DFT results

compound, system, method, remark, result
α-quartz SiO2(0001) with 9.7 geminal OH groups per nm², "etch step (*O)2Si(OH)2 + H2O(g) → (*O)Si(OH)3 + *OH (H2O breaking the Si-O back bond), 1.44 nm² surface cell", rev-vdW-DF2//r2SCAN+rVV10, r2SCAN+rVV10 missed its lab check on barriers, Ea from the adsorbed state 1.91 eV; ETS relative to the separated reactants 1.41 eV; reverse barrier 1.06 eV
"H-capped silicon (100)-(2×1) surface, one H on each atom of the dimers", "reaction Si-H* + HfI4 → Si-HfI3* + HI, 1.18 nm² supercell", optB88-vdW//r2SCAN+rVV10, r2SCAN+rVV10 missed its lab check on barriers, activation barrier relative to the adsorbed state 1.69 eV; apparent activation energy relative to the separated reactants 1.06 eV